hydroxylated monoclinic HfO2(-111), with 2.3 terminal OH and 2.3 bridging OH per nm², Hf atom (in C9H17HfN2O3; bonded to 2 N and 3 C, and to 2 O of the surface) of the adsorbed product of the step O-Hf(C5H5)(NMe2)2* + O3 → O-Hf(NMe2)2(C5H5O3)* (earlier: HfCp(NMe2)3 binds at O-H and loses NMe2 as HNMe2), coverage 0.76 per nm² by r²SCAN ΔSCF on r²SCAN+rVV10 geometries (remark: not checked against measurements; the product may have lower forms; less sure for a transition metal in a compound) => Hf 4f7/2 core-electron binding energy shift (ΔCEBE) from Hf attached to 3 N and 5 C in gaseous (C5H5)Hf[N(CH3)2]3 0.31 eV, initial-state part of the Hf 4f7/2 shift (relative to Hf bonded to 3 N and 5 C in gaseous HfCp(NMe2)3) 1.24 eV, final-state (screening) part of the Hf 4f7/2 shift (relative to Hf bonded to 3 N and 5 C in gaseous HfCp(NMe2)3) -0.93 eV
Si segregated at the Σ3 (111)[1-10] symmetric tilt grain boundary in fcc Ir, ground-state solute position, one solute per 0.77 nm² of boundary by r2SCAN => shortest Si-Ir distance from the solute 2.67 angstrom, Bader charge of solute Si 1.03 e, atomic volume of the Si solute (Voronoi) 13.8 Å^3
Cu_2 on F-terminated Si(100)-(2×1), one F per dimer atom, lowest-energy configuration found, surface reaction allowed by PBEsol (remark: the same calculation in r2SCAN+rVV10 missed its lab check; an atom lies within the surface; it reacts with the surface, and a lower structure may well be missing) => energy per atom above the bulk-metal reference 1.35 eV, average binding energy per atom of the supported cluster, free-atom reference (positive = bound) 2.73 eV
reaction Mo(PhMe)2* → Mo(cyclo[C(CH2)CHCHCHCHCH])(PhMe)* + H* on Mo(110) by harmonic transition-state theory on RPBE//rev-vdW-DF2 => base-10 logarithm of the forward reaction rate constant in s⁻¹ at 200 °C 9.1, base-10 logarithm of the forward reaction rate constant in s⁻¹ at 300 °C 9.8, base-10 logarithm of the forward reaction rate constant in s⁻¹ at 400 °C 10.3, log₁₀(k_−1/s⁻¹), reverse step, per site with θ = 1 for each reacting adsorbate, T = 300 °C -8.5, log10 of the reaction probability per incident gas molecule at 300 °C -7.5
ZB InP, Ba on the In site (Ba_In) by DD-RSH-CAM (remark: a charge may not be stable; this method missed its lab check on levels) => zero-phonon transition energy for electron capture by the q = 0 defect 0.76 eV, relaxation energy for electron capture in charge state 0 0.37 eV, average phonon energy ⟨ħω⟩ for electron trapping at a defect of charge 0 22 meV, lower limit of the Huang-Rhys parameter for electron capture at q = 0 16.7, configuration-coordinate crossing-point barrier for electron capture by the 0 charge state 0.10 eV, peak photon energy emitted if electron capture by the 0 charge state is radiative 0.39 eV
a free-standing (011) film of 8 cation layers cut from monoclinic (P21/c) ZrO2, with 4 H2O taken up on each face per 38 Å² cell by r²SCAN+rVV10 (remark: not checked against measurements) => relative change in interlayer spacing from the bulk value for cation layers 1 and 2 (layer 1 at the surface, mean of the two faces) 2.7 %, relative change in interlayer spacing from the bulk value for cation layers 2 and 3 (layer 1 at the surface, mean of the two faces) -0.9 %, relative change in interlayer spacing from the bulk value for cation layers 3 and 4 (layer 1 at the surface, mean of the two faces) 1.8 %, relative change in interlayer spacing from the bulk value for cation layers 4 and 5 (layer 1 at the surface, mean of the two faces) -0.4 %
Cu monomer on Ru(0001) with a quarter of the first-layer atoms replaced by Pb by RPBE (remark: not checked against measurements; the added element's arrangement is assumed) => activation energy for adatom hopping along the easiest direction 0.527 eV, surface exchange barrier 0.961 eV
amorphous In-Zn-O with In:Zn = 2:1, O atom (bonded to 3 In and 1 Zn; to 4 In without the defect; 3.63 Å from the defect) at interstitial H (charge -1; as a hydroxyl; nearest metals Zn at 2.2 Å, In at 2.6 Å, Zn at 2.9 Å, In at 3.1 Å and In at 3.1 Å) by HSE06 on r²SCAN geometries (remark: such values missed their lab check; a learned potential made the glass; the structure isn't a minimum in HSE06; it may ionize in a larger cell; metals trap two of the electrons, and in HSE06 such forms are almost never as stable as charge +1; includes a lasting rearrangement of the glass) => ¹⁷O QCC (C_Q) 2.38 MHz
CHCCHCHC* fragmentation step giving CCHCHC* + CH* on a θ-CuAl2(001) slab terminated by Al by harmonic transition-state theory on optB88-vdW//rev-vdW-DF2 (remark: the same calculation in rev-vdW-DF2 missed its lab check on barriers; the surface itself rearranges) => base-10 logarithm of the forward reaction rate constant in s⁻¹ at 200 °C -2.9, base-10 logarithm of the forward reaction rate constant in s⁻¹ at 300 °C -0.1, base-10 logarithm of the forward reaction rate constant in s⁻¹ at 400 °C 1.9, log₁₀(k_−1/s⁻¹), reverse step, per site with θ = 1 for each reacting adsorbate, T = 300 °C 2.2
rutile TiO2 with 1 Mg_Ti and 1 V_O per 8-f.u. cell, lowest-energy arrangement considered, 0% biaxial epitaxial strain, (001) film, space group Cm, ideal rutile axes ordered a ≤ b, single-domain state at 0 K with strain held fixed by r²SCAN+rVV10 with its own Born charges and ε∞ (remark: this method missed its lab check; undoped rutile TiO2 comes out much too soft) => ε_s along a 66.2, static dielectric tensor component ε_bb 66.2, c-axis static dielectric constant 93.1
gaseous RuOBr2⁻, doublet, anion of: dibromooxoruthenium by ωB97X-D3(BJ) => stockholder (Hirshfeld) charge on Ru 0.20 e, stockholder (Hirshfeld) charge on O -0.37 e, Hirshfeld net atomic charge on each bromine -0.41 e, unpaired spin population on ruthenium from Hirshfeld analysis 0.72, unpaired spin population on oxygen from Hirshfeld analysis 0.23, Hirshfeld atomic spin population of each Br 0.02
low-density amorphous structure of InGaZnO4 at 5.24 grams per cubic centimetre, Ga atom (bonded to 4 O at 1.83 to 1.90 Å), quenched, defect-free, sample ID 5 by LAK on r²SCAN geometries (remark: such values missed their lab check; a learned potential made the glass) => gallium-71 quadrupolar coupling C_Q 11.8 MHz
amorphous phase of In-Ga-Zn-O with 10:1:1 cation stoichiometry, O atom (bonded to 3 In and 1 Zn; 3.14 Å from the defect) at an O vacancy (charge 0; the missing O was bonded to 4 In; nearest metals In at 2.0 Å, In at 2.0 Å, In at 2.5 Å, In at 3.0 Å and Zn at 3.4 Å) by r2SCAN (remark: such values missed their lab check; a learned potential made the glass; it may ionize in a larger cell) => ¹⁷O QCC (C_Q) 2.11 MHz, quadrupolar asymmetry parameter η_Q 0.42
Zr–O bond-breaking step in the wet etching of ZrO2 (modeled by the Zr(OH)3-OZr(OH)3 cluster) by aqueous HO2⁻ with retention of the etchant's O–O bond, 3 additional explicit waters, etchant concentration 1 mol/L, via initial coordination of the entering group to the metal by ωB97M-V/SMD//B3LYP-D4 (remark: this method missed its lab check; the metal has fewer neighbors than in many solids, so may react far more easily than its film; the metal may hold too few waters; ωB97M-V's barriers on metals are below measured ones; forms with a further bridge, which can be much lower, were left out) => Gibbs free energy of activation ΔG‡ at 25 °C for the greatest climb from the reactants or any previously reached minimum 51.6 kJ/mol, common logarithm of the transition-state theory (TST) rate per bond per second in 1 molar etchant at 25 °C 3.8
bare MgO (100) substrate, surface O atom (bonded to 4 Mg, and to Si of the adsorbate; 0.5 Å above the adsorbate-free surface's top heavy atom) beside reacted SiMe3Cl (split into C3H9Si (on O) and Cl (on Mg)), θ = 0.71 nm⁻² by r²SCAN+rVV10 (remark: other products may be lower) => length of the shortest oxygen–magnesium bond 2.26 angstrom, largest bonded O–Mg distance 2.31 angstrom, O(surface)-Si(adsorbate) bond distance 1.69 angstrom
O interstitial in amorphous Ga-Zn-O (Ga:Zn = 1:5), peroxo species when q = 0, r(O–Zn) = 1.99, 2.02 Å and, for the partner atom, r(O′–Zn) = 2.05, 2.12 Å by r2SCAN (remark: a learned potential made the glass; not checked against measurements, and a related check on crystals missed; a single hole may be bound too weakly; one site in one model) => (0/-) CTL below the CBM 1.21 eV, (-/2-) CTL below the CBM 0.76 eV, acceptor ionization energy (0/-) 0.09 eV, (-/2-) CTL above the VBM 0.54 eV
amorphous In-Ga oxide (In:Ga = 1:2), O atom (bonded to 3 Ga; 2.82 Å from the defect) at an O vacancy holding one H (charge +1; as H on metal; the missing O was bonded to 1 In and 2 Ga; nearest metals Ga at 1.9 Å, Ga at 2.0 Å, In at 2.3 Å, In at 3.3 Å and Ga at 3.5 Å) by HSE06 on r²SCAN geometries (remark: such values missed their lab check; a learned potential made the glass) => ¹⁷O QCC (C_Q) 6.38 MHz
surface reaction IrCl(CO)2(a) → IrCl(CO)(a) + CO(a) over Si-terminated IrSi(011) (axes b < a < c) by harmonic transition-state theory on RPBE//rev-vdW-DF2 => base-10 logarithm of the forward reaction rate constant in s⁻¹ at 200 °C 4.0, base-10 logarithm of the forward reaction rate constant in s⁻¹ at 300 °C 5.4, base-10 logarithm of the forward reaction rate constant in s⁻¹ at 400 °C 6.4, log₁₀(k_−1/s⁻¹), reverse step, per site with θ = 1 for each reacting adsorbate, T = 300 °C 9.2
gaseous Ru(Me-amd)2⁺, doublet, cation of: bis(N,N'-dimethylacetamidinato)ruthenium by PBE0-D3(BJ)//ωB97X-D3(BJ) (remark: a ground state's spin is unsure) => quartet–doublet electronic energy gap (E_Q − E_D) -0.07 eV
gas-phase reaction Si(CH3)3(NHSi(CH3)3) + SiF(OSiH3)3 → SiF(CH3)3 + Si(CH3)3(NHSi(OSiH3)3), second reactant: a molecular model of a fluoride; surface modeled: silica by PBE0-D3(BJ)//ωB97X-D3(BJ) (remark: not checked against measurements; part of the path wasn't followed, so the barrier may be higher) => ΔH‡(298 K) relative to separated reactants on the singlet surface 89.6 kJ/mol
fcc Al(111) with 8.1 C atoms per nm², deposited at random and annealed, mean of 2 samples, 111 Å² surface cell by r²SCAN + Boltzmann transport (remark: this method missed its lab check) => surface diffuseness 1 − p (0 = fully specular) 0.915, (ρ_film − ρ_0)·t/2 for a thick film with two identical surfaces 8.67 μΩ cm nm
elementary step Co(CH2CHCH2)(CO)* → Co(CO)* + CH2CHCH2* on CoSi2(110) with mixed Co/Si termination by harmonic transition-state theory on rev-vdW-DF2 (remark: this method missed its lab check on barriers; a much lower path may exist) => base-10 logarithm of the forward reaction rate constant in s⁻¹ at 200 °C -0.6, base-10 logarithm of the forward reaction rate constant in s⁻¹ at 300 °C 1.7, base-10 logarithm of the forward reaction rate constant in s⁻¹ at 400 °C 3.3, log₁₀(k_−1/s⁻¹), reverse step, per site with θ = 1 for each reacting adsorbate, T = 300 °C -9.9
gaseous Bi(SiH3)Cl2 by PBE0-D3(BJ) => r(Bi-Si) between the central atom and the ligand 2.680 angstrom, r(Bi-Cl) between the central atom and the ligand 2.446 angstrom, q_IAO of the central Bi 0.79 e, q(Bi) of the central atom from Bader analysis 1.01 e
rutile modification of TiO2, (110) film at +0.5% biaxial strain, space group Imma, the ideal rutile cell's axes a ≤ b by PBEsol on r²SCAN+rVV10 geometries (remark: not checked against measurements; its symmetry isn't settled) => avg. Ti Born effective charge (BEC, aa component) 6.22 e, mean Ti BEC along b 6.22 e, average Born effective charge of Ti along the c axis 7.61 e, avg. O Born effective charge (BEC, aa component) -3.11 e, mean O BEC along b -3.11 e, average Born effective charge of O along the c axis -3.81 e